When Y2SnSi (Amm2, No. 38) is calculated with r²SCAN, the number of electrons in occupied 3p states per Si atom is 3.0 and the occupied Si 3p band center relative to the Fermi level is -2.68 eV. When La8PdGe5 (I-4, No. 82) is calculated with r²SCAN, the number of electrons in occupied 4s states per Ge atom is 1.4, the occupied Ge 4s band center relative to the Fermi level is -7.67 eV, the number of electrons in occupied 4p states per Ge atom is 3.0 and the occupied Ge 4p band center relative to the Fermi level is -1.47 eV.